First-principles data

With HSE06 on r2SCAN geometries, we obtain for an interstitial Ag in PSG, P/Si = 0.125 (charge +2, Fermi level at the gap centre, ⟨lowest-energy site⟩ averaged over the simulation cells) (remark: not checked against measurements; the glass is a bond-switching model; an electronic state is unsure) an incorporation energy relative to an isolated Ag atom of 2.47 eV.
With r2SCAN on HSE06 geometries, we obtain for Li_Mg–Ga_Mg in MgO (charge -1, spin 1/2, about C2v symmetry, nucleus: O with 5 Mg at 2.02 to 2.10 Å, 2.34 Å from the atom with the most spin, mean of 2 alike) (remark: this charge is never the stable one) an eQV_zz/h at the ¹⁷O nucleus of -0.34 MHz and a Voronoi spin population of the atom of 0.082 electrons.
Calculations on a Zn atom (bonded to 4 O; 3.07 Å from the defect) at an O vacancy holding one H (charge -1; as H on metal; the missing O was bonded to 3 In; nearest metals In at 1.7 Å, In at 1.7 Å, In at 2.2 Å, Zn at 3.1 Å and Zn at 3.3 Å) in low-density a-InGaZnO4 model with ρ = 4.75 g·cm⁻³ with r2SCAN (remark: such values missed their lab check; a learned potential made the glass; it may ionize in a larger cell; metals trap two of the electrons, and in HSE06 such forms are almost never as stable as charge +1) yield an electric quadrupole interaction constant C_Q(⁶⁷Zn) of 10.7 MHz and a η (EFG) of 0.48.
Calculations on a Ge dangling bond (backed by three O) with added F near the interface of GeO2 on Ge(001) (3.6 Å into the amorphous GeO2 from interface 2) with r2SCAN (remark: one site in one model; shallow levels aren't counted; a lower structure may be missing) yield a stable charge state throughout the Ge band gap of 0.00 e.
With HSE06, we obtain for interstitial O in beta-Ga2O3 (C2/m) (net spin 1 μB at charge -1 and 0 μB at charge -2, in a metastable form at charge -2) (remark: one charge is never the lowest (negative U); the host also self-traps holes; such energies were too low in their lab check) a classical (Franck-Condon) emission energy for radiative hole capture at charge -2 of 1.16 eV.
Calculations on an O atom (bonded to 3 Al at 1.73 to 1.82 Å; 4.3 Å from the defect's centre; 3.0 Å into the amorphous Al2O3 from the interface) at an O vacancy (charge +1; spin moment 1 μB; 0.5 Å into the amorphous Al2O3 from the interface) in a stack of amorphous Al2O3 capped with amorphous ZrO2 with r2SCAN ΔSCF on HSE06 geometries (remark: atoms' shifts narrowly missed their lab check; one small model of the interface; the mean of any spin-split line) yield an O 1s binding energy shift with respect to the same atom without the defect of 0.00 eV.
With r2SCAN ΔSCF on r2SCAN+rVV10 geometries, we obtain for a surface Ti atom (bonded to 5 O, and to F of the adsorbate; 1.6 Å below the adsorbate-free surface's top heavy atom) beside reacted HF (split into F (on Ti) and H (on O)) on OH-terminated anatase TiO2(001) (4.7 terminal OH nm⁻²) (adsorbed at an areal density of 0.78/nm²) (remark: its lab check passed, but had no case like this; the real surface's full reconstruction is left out; its calibration, in a metal, may not carry over; other products may be lower; less sure for a transition metal in a compound) a Ti 2p3/2 BE (vs. E_vac of the adsorbate-free surface, one-point calibration to experiment) of 463.77 eV.
Calculations on Li on Be's site next to a vacancy of O in wurtzite BeO (P63mc) (charge +1) with r2SCAN (remark: such values missed their lab check) yield an O 1s BE(defective) − BE(pristine), initial state only, 2-atom mean for the lower-valued of 2 kinds of site at 2.2 Å from the defect centre of -0.45 eV, an initial-state chemical shift of the oxygen 1s binding energy, referenced to the perfect lattice, for the atom with the higher value of 2 distinct kinds lying 2.2 Å from the centre of the defect of -0.32 eV, a defect-induced change in the 1s binding energy of one oxygen atom 2.5 Å from the center of the defect (initial-state model, relative to the perfect crystal) of 0.83 eV, an initial-state EB(defective) − EB(pristine) for O 1s, averaged over 2 atoms 2.8 Å from the defect center of 1.02 eV, an initial-state EB(defective) − EB(pristine) for O 1s, averaged over 2 atoms 3.4 Å from the defect center of 1.08 eV and a defect-induced change in the 1s binding energy of one oxygen atom 4.6 Å from the center of the defect (initial-state model, relative to the perfect crystal) of 1.04 eV.
Calculations on a Zn atom (bonded to 4 O; 3.59 Å from the defect) at interstitial H (charge -1; as H on metal; nearest metals Ga at 1.6 Å, In at 2.3 Å, Zn at 2.7 Å, In at 2.8 Å and In at 3.3 Å) in non-crystalline In–Ga–Zn oxide with [In]:[Ga]:[Zn] = 3:2:1 with HSE06 on r2SCAN geometries (remark: such values missed their lab check; a learned potential made the glass; usually not the lowest form at this charge) yield an electric quadrupole interaction constant C_Q(⁶⁷Zn) of 28.2 MHz.
Calculations on a Cl atom (bonded to Ge; 4.0 Å above the adsorbate-free surface's top heavy atom) of intact adsorbed GeCl4 on Ir(111) surface with a 1/4 ML (2×2) oxygen overlayer in fcc hollow sites (adsorbed at an areal density of 0.98/nm²) with RPBE ΔSCF on r2SCAN+rVV10 geometries (remark: not checked against measurements; at best metastable, as a reacted form is lower) yield a ΔBE(Cl 2p3/2) vs. Cl bonded to Ge in GeCl4(g) (adsorbate-free surface work function Φ added) of -2.86 eV.
With r2SCAN ΔSCF on r2SCAN+rVV10 geometries, we obtain for a C atom (bonded to 3 H and C; C-C 1.51 Å) of intact adsorbed GaEt3 on bare (0001)-oriented β-Si3N4 surface (adsorbed at an areal density of 0.67/nm²) (remark: its lab check passed, but had no case like this; the surface is metastable, as it has a lower form; partly dissociated, with a bond stretched by over 18%; at best metastable, as a reacted form is lower) a C 1s BE (vs. E_vac of the adsorbate-free surface, one-point calibration to experiment) of 291.23 eV.
Calculations on the reaction TaCp2(NH)* → TaCp2N* + H* on N-terminated ε-TaN(10-11) with harmonic transition-state theory on RPBE//rev-vdW-DF2 (remark: an adsorbate's ring lies on the surface, and has nearly left its metal) yield a log10 of the reverse reaction rate per site in s⁻¹ at unit coverages and 300 °C of -6.9.